Calculations on a surface Co atom (bonded to 9 Co, and to 2 C and Ru of the adsorbate; 0.1 Å above the adsorbate-free surface's top heavy atom) beside intact adsorbed tricarbonyl(1,3-cyclohexadiene)ruthenium on clean Co(0001) surface (coverage 1.19 per nm²) with RPBE ΔSCF on r2SCAN+rVV10 geometries (remark: its lab check passed, but had no case like this; about the mean of a spin-split line) yield a Co 2p3/2 binding energy shift relative to the substrate peak of -0.03 eV.